With r²SCAN+SOC, we obtain for the (110) surface plane of Y5CuTe4 [#87] (6.7 Å film) (remark: doubtful: the average over energy may be far from the value at the Fermi level itself, and can even change the other way) a density of states within about 0.2 eV of the Fermi energy of 0.585 states/eV per atom.
Calculations on Ag2CuAl4 [Imm2] with mBEEF yield a density of states within about 0.2 eV of the Fermi energy of 0.331 states/eV per atom.